Computed values

[PBEsol] Ga5AlN6 (P31m), neutral N vacancy (site 3 of 3), 36-atom cell (remark: doubtful: the moment doesn't fit the electron count, so bands are partly filled on this k-mesh): net spin magnetization integrated over the cell = 0.553 μB, highest spin moment of any atom = 0.057 μB
[LDA] CsHClF (Ima2), chlorine-site oxygen, 1/8 substitution: net spin magnetization integrated over the cell = 1 μB, highest spin moment of any atom = 0.770 μB
[PBEsol] ordered Sn0.5GeSi1.5N4 (Pm), silicon-site indium (site 3 of 3), with 11.1% indium (remark: doubtful: the moment doesn't fit the electron count, so bands are partly filled on this k-mesh): net spin magnetization integrated over the cell = 0.553 μB, highest spin moment of any atom = 0.158 μB
[PBE] Cd3ZnS4 (P-42m), neutral Cd vacancy (site 2 of 2), under -0.5% of biaxial strain in the (001) plane, 32-atom cell (remark: doubtful: the moment doesn't fit the electron count, so bands are partly filled on this k-mesh): net spin magnetization integrated over the cell = 0.888 μB, highest spin moment of any atom = 0.162 μB
[PBEsol] ZnNi3O4 (R-3m), neutral Ni vacancy, 32-atom cell: net spin magnetization integrated over the cell = 0.000 μB, highest spin moment of any atom = 1.331 μB
[PBEsol] trigonal LiNbO3, neutral vacancy on the lithium sublattice, 40-atom host supercell: net spin magnetization integrated over the cell = 0.998 μB, highest spin moment of any atom = 0.091 μB
[PBEsol] MgZn7S6Se2 (P3m1), Sb substituting for S (site 6 of 6), 5.56% Sb (remark: doubtful: the moment doesn't fit the electron count, so bands are partly filled on this k-mesh): net spin magnetization integrated over the cell = 0.750 μB, highest spin moment of any atom = 0.167 μB
[LDA] delafossite AgInO2 (R-3m), Mg substituting for In, 14.3% Mg (remark: doubtful): net spin magnetization integrated over the cell = 0.000 μB, highest spin moment of any atom = 0.000 μB